Q: What does DFT (PBEsol) give for NaPbSi (P63/mmc) (remark: doubtful)?
A: The near-Fermi-level density of states (DOS, window half-width ≈ 0.2 eV) is 0.434 states/eV per atom.

Q: What does DFT (PBEsol) give for Ag3Cu3Sn2 (Pmm2)?
A: The near-Fermi-level density of states (DOS, window half-width ≈ 0.2 eV) is 0.256 states/eV per atom.